## m-HfO2, Ca on the Hf site neighboring W on the Hf site, -2 charge state, S = 1, near-C1 symmetry
PBEsol on HSE06 geometries results
net unpaired spin on all calcium atoms combined: 0.00 electrons
net unpaired spin on all hafnium atoms combined: 0.14 electrons
net unpaired spin on all oxygen atoms combined: 0.51 electrons
net unpaired spin on all tungsten atoms combined: 1.34 electrons